Computed values

We ran r2SCAN on a self-supporting film (orientation (110), thickness 3.03 nm) of Cu (space group No. 225) (24 monolayers) (remark: not checked against measurements) and found that its E − E_bulk per atom at 0 K is 0.084 eV/atom and its excess energy per unit nominal surface area at 0 K is 1.79 J m⁻².